| crystal | symmetry | system | theory | remark | result |
|---|---|---|---|---|---|
| the aqueous cleavage of the Si-Si bond of SiH2(OH)-Si(OH)3 (a cluster model of silicon) by water | - | 3 further explicit waters, in pure water, associative path | PBE0-D3(BJ)/SMD//B3LYP-D4 | this method missed its lab check | ΔG of the reactant complex vs. separated reactants (25 °C) -3.0 kJ mol⁻¹; Gibbs free energy of the first transition state (Si-O bond formation and H transfer) relative to the separated reactants at 25 °C 83.7 kJ mol⁻¹; Gibbs energy change from the separated reactants to the first intermediate (adduct) at 25 °C 81.5 kJ mol⁻¹; ΔG(TS2, Si–Si cleavage) vs. separated reactants at 25 °C 110.5 kJ mol⁻¹; ΔG of the second intermediate vs. separated reactants (bond broken, new group bound to the center, 25 °C) 81.9 kJ mol⁻¹; relative free energy of TS3 (3 H transfers, 25 °C, isolated reactants = 0) 78.5 kJ mol⁻¹ |
| InGaZnO4 quenched into the amorphous state at 270 K ps⁻¹ | - | O atom (neighbours Ga at 1.78 Å (which has 4 O), Zn at 1.91 Å (4 O), Zn at 2.03 Å (3 O); 2.67 Å from the defect) at an O vacancy holding one H (charge -1; as H on metal; the missing O was bonded to 1 In, 1 Ga and 2 Zn; nearest metals Zn at 1.8 Å, In at 2.0 Å, Ga at 2.2 Å, Zn at 2.3 Å and In at 3.4 Å) | HSE06 on r²SCAN geometries | such values missed their lab check; a learned potential made the glass; it may ionize in a larger cell; metals trap two of the electrons, and in HSE06 such forms are almost never as stable as charge +1; includes a lasting rearrangement of the glass | ¹⁷O QCC (C_Q) -4.83 MHz; EFG tensor asymmetry 0.60 |
| aqueous conversion of [Hg(C3H4N2)(H2O)5]²⁺ (distorted octahedral, singlet, ligand bound by 1 ring N, protonated at ring N) to [Hg(C3H4N2)(H2O)2]²⁺ (T-shaped, singlet, ligand bound by 1 ring N, protonated at ring N) | - | balanced by liquid water; ligand, in any protonation state: imidazole | r²SCAN-D4/SMD//B3LYP-D4 with no outer waters | not checked against measurements | standard free energy change ΔG° at 25 °C 9.4 kJ mol⁻¹ |
| Si(100)(2×1) with 0.5 ML OH and 0.5 ML H paired on each dimer, with OH confined to one side of the row | - | surface Si atom (bonded to O and 2 Si, and to O of the adsorbate; 1.4 Å below the adsorbate-free surface's top heavy atom) beside reacted MeCHO (inserted into a surface Si-Si bond), adsorbed at a surface density of 0.85 × 10¹⁴ per cm² | r²SCAN+rVV10 | other products may be lower | d(Si–O) 1.65 angstrom; Si-Si bond length (min) 2.33 angstrom; upper end of the Si–Si bond-length range 2.37 angstrom; substrate–adsorbate bond distance d(Si–O) 1.64 angstrom |
| 8-formula-unit SrTiO3 perovskite supercell with 3 La substituted for Sr and 3 Al for Ti | - | one special quasirandom structure, stress-free, space group P1, pseudo-cubic axes ordered a ≤ b ≤ c | PBEsol | not checked against measurements; omits the quantum motion that keeps real SrTiO3 non-polar; includes local shifts around the defects | avg. Ti polar shift ∥ a 0.002 angstrom; average Ti polar off-centering along b 0.003 angstrom; average Ti polar off-centering along c 0.016 angstrom; polarization P from ionic displacements and formal charges 0.8 μC/cm² |
| tetragonal (P42/nmc) Hf0.5Zr0.5O2 with Sr on 6.25% of the cation sites and compensating vacancies on 3.12% of the O sites | - | stress-free, one quasi-random Hf15Zr15Sr2O62 cell | PBEsol | not checked against measurements; the tetragonal cell is distorted, and is tetragonal only on average | shortest pseudocubic lattice parameter 5.101 angstrom; intermediate-length cell edge in the pseudocubic setting 5.114 angstrom; longest pseudocubic lattice parameter 5.159 angstrom |
| fluorinated bixbyite In2O3(111), with 3.4 F per nm² | - | reaction In(NMe2)3* → In vacancy + In(NMe2)3(g) at a top In atom (originally bonded to 3 O and 3 F), 1.78 nm² cell | rev-vdW-DF2//r²SCAN+rVV10 | not checked against measurements; a state may be metastable | desorption energy of the volatile etch product 4.00 eV |
| CH3C(CH)CH2 adsorbed on Al/Sc-terminated Al3Sc(111) | - | - | rev-vdW-DF2 | - | d_min(C–Al), adsorbate C to surface Al 2.04 angstrom; d_min(C–Sc), adsorbate C to surface Sc 2.41 angstrom; longest intra-adsorbate C-C bond length 1.50 angstrom |
| α-cristobalite SiO2(101) with 4.9 F atoms per nm² | - | etch step (*O)3SiF + F(g) → (*O)2SiF2 + *O• (F• breaking the Si-O back bond, from the Si side), cell area 1.63 nm² | RPBE//r²SCAN+rVV10 | not checked against measurements | E_ads of the reactant prior to reaction (more negative = stronger binding) -0.20 eV; ΔE from the separated reactants to the product -0.90 eV |
| gas-phase reaction SiEtCl3 → SiHCl3 + C2H4 | - | - | transition-state theory on ωB97M-V//PBE0-D3(BJ) | not checked against measurements | log10 of the HPL rate constant k∞ in s⁻¹ at 200 °C -26.4; log10 of the HPL rate constant k∞ in s⁻¹ at 300 °C -19.6; log10 of the HPL rate constant k∞ in s⁻¹ at 400 °C -14.8 |
| an adlayer of atomic N on Si-terminated NiSi2(111) | - | 1.15 nm² cell | rev-vdW-DF2 | not checked against measurements; the surface itself rearranges; lies above a mixture of thinner and denser layers in rev-vdW-DF2; may be far too high, as forms that rebuild the surface were set aside | E_f per adsorbate at 3.5 nm⁻² (average, referenced to N2(g)) 0.12 eV; E_f per adsorbate at 7.8 nm⁻² (average, referenced to N2(g)) -0.20 eV |
| one Sn atom on free-standing graphene with a six-atom hole (one ring) whose 6 rim atoms each carry one F | - | at the transition state for passing through | r²SCAN+rVV10 | the highest hop lies on one face, not in the crossing | vertical distance from the sheet midplane 1.76 angstrom; Bader partial charge of tin 1.27 e; Hirshfeld-partitioned spin magnetization on Sn 0.00 Bohr magnetons; total magnetic moment 0 Bohr magnetons; shortest Sn–C interatomic distance 2.16 angstrom; shortest Sn–F interatomic distance 2.19 angstrom |
| Ru (0001), bare | - | reaction [CH3S]* + Ru(tmm)(CO)3 → [CH3S]Ru(tmm)(CO)2* + CO (Ru(tmm)(CO)3 = tricarbonyl(trimethylenemethane)ruthenium) at a full inhibitor layer of methanethiol (bound by MeSH → CH3S* + ½ H2; 6.3 per nm²), cell footprint 1.57 nm², gas pressure set to 10 Pa | transition-state theory on optB88-vdW//r²SCAN+rVV10 | not checked against measurements; an unconfirmed saddle; the separated products may be too high; with estimated vibrations | lg(r_net / s⁻¹) per site, competing pathways excluded, T = 150 °C -18.5; lg(r_net / s⁻¹) per site, competing pathways excluded, T = 250 °C -15.2; lg(r_net / s⁻¹) per site, competing pathways excluded, T = 350 °C -12.9 |
| porous organosilicate glass (SiCOH) with two methyl groups to three Si (modelled as Si27C18O45H54) | - | one Ar atom, at one cell's bottleneck, centred 2.87 Å from the nearest atom of the undisturbed glass, closest contact Ar to H 2.98 Å | PBE0-D3(BJ) on r²SCAN+rVV10 geometries | not checked against measurements; the glass is a bond-switching model; the top is approximate, as no saddle converged | energy barrier for permeation from the gas phase to the highest saddle point on the most favourable path through the glass -0.11 eV; migration energy Em (deepest site to the peak of the lowest-barrier path across the glass) 0.05 eV |
| H-terminated Ge(100)-(2×1) (one H per dimer atom) | - | band of the rock of CH3 bonded to Si (the highest in wavenumber of 3 such; 3 modes per cell) at the reacting site after the step Ge-H* + SiMe3(NMe2) → Ge-SiMe3* + HNMe2, simulation cell of 1.3 nm² | PBEsol | not checked against measurements; the product may have lower forms | infrared intensity per cell for polarization perpendicular to the surface 82 km/mol |
| wurtzite AlN | P63mc | Y on Al's site, neutral, 1e20 defects/cm³ | PBEsol (partly with r²SCAN force constants) + T-matrix and Boltzmann transport | the same calculation in r2SCAN missed its lab check | κL (⊥ c, 300 K) 123 W m⁻¹ K⁻¹; phonon thermal conductivity parallel to the c-axis at T = 300 K 122 W m⁻¹ K⁻¹ |
| amorphous indium gallium zinc oxide with an atomic ratio of In:Ga:Zn = 3:1:1 | - | O atom (bonded to 4 In; 3.09 Å from the defect) at interstitial H (charge +1; as a hydroxyl; nearest metals In at 2.6 Å, In at 2.7 Å, In at 2.8 Å, Ga at 2.8 Å and In at 3.0 Å) | HSE06 on r²SCAN geometries | such values missed their lab check; a learned potential made the glass; the sign means little, as η is near 1 | ¹⁷O QCC (C_Q) 1.00 MHz |
| IrAl | Pm-3m, #221 | P bound to the Ir vacancy, P adjacent to 8 Al and 6 Ir | r2SCAN | the real crystal is probably full of vacancies, unlike this ideal one | partial charge on phosphorus from Bader analysis -1.28 e; Bader atomic volume of phosphorus 18.3 Å3 |
| amorphous In-Ga-Zn oxide (In:Ga:Zn = 1:1:2) | - | Zn atom (bonded to 4 O; 3.88 Å from the defect) at an O vacancy (charge +2; the missing O was bonded to 1 In and 2 Ga; nearest metals In at 2.2 Å, Ga at 3.0 Å, Ga at 3.0 Å, Zn at 3.1 Å and Ga at 3.4 Å) | LAK on r²SCAN geometries | such values missed their lab check; a learned potential made the glass | nuclear quadrupole coupling constant C_Q of ⁶⁷Zn -25.2 MHz |
| interstitial oxygen in amorphous indium zinc oxide (In:Zn = 1:1) | - | site of a peroxide dumbbell at defect charge 0, one O lying 1.96 Å from Zn and 2.13 Å from In, its partner 1.92 Å from Zn and 2.35 Å from In | r2SCAN | a learned potential made the glass; not checked against measurements, and a related check on crystals missed; a single hole may be bound too weakly; one site in one model; a lower form of another sort isn't counted | acceptor level (0/1−) below Ec 0.46 eV; double acceptor level (1−/2−) below Ec 0.77 eV; acceptor level (0/1−) above Ev 0.33 eV; double acceptor level (1−/2−) above Ev 0.02 eV |
| glassy Ga2O3 | - | O atom (bonded to 3 Ga; 3.84 Å from the defect) at interstitial H (charge -1; as a hydroxyl; nearest metals Ga at 2.2 Å, Ga at 2.7 Å, Ga at 3.0 Å, Ga at 3.2 Å and Ga at 3.3 Å) | LAK on r²SCAN geometries | such values missed their lab check; a learned potential made the glass; metals trap two of the electrons, and in HSE06 such forms are almost never as stable as charge +1; includes a lasting rearrangement of the glass | ¹⁷O QCC (C_Q) 6.10 MHz |
| HfSiO4 | I41/amd | vacancy of O next to a vacancy of O, charge -1, spin 1/2, about C1 symmetry, nucleus: O with 1 Si at 1.60 Å and 2 Hf at 2.05 to 2.58 Å, 2.58 Å from the atom with the most spin | PBEsol on HSE06 geometries | this charge is never the stable one | isotropic part of the ¹⁷O hyperfine tensor -11.0 MHz; oxygen-17 anisotropic hyperfine constant b, defined by A∥ = a + 2b -1.19 MHz; oxygen-17 quadrupole coupling constant (QCC) -2.78 MHz; integrated spin magnetization in the atom's Voronoi volume 0.012 electrons |
| gaseous Nb(NtBu)⁻ | - | triplet, anion of: (tert-butylimido)niobium | ωB97M-V//ωB97X-D3(BJ) | the singlet is spin-contaminated, so the true gap is probably about twice this | triplet-to-singlet electronic energy change 0.40 eV |
| bare amorphous HfO2 surface | - | etch step *OH + *OH → *O + H2O(g) (H2O forming from OH and a neighbouring OH; once the site has reacted with 2 HCl), cell area 1.19 nm² | transition-state theory on r²SCAN+rVV10 | not checked against measurements; one patch of a glass that a learned potential made; the initial surface may have a lower form; the products lie above the transition state | log10 of the barrier-crossing rate constant in s⁻¹ at 25 °C -6.0; log10 of the barrier-crossing rate constant in s⁻¹ at 250 °C 2.2; log10 of the barrier-crossing rate constant in s⁻¹ at 600 °C 6.6 |